Simulation summary

With HISS, we obtain for Au2Al(010) (#36) (13.3 Å thick film) a density of states N(E) averaged over approximately EF ± 0.2 eV of 0.223 states/eV per atom.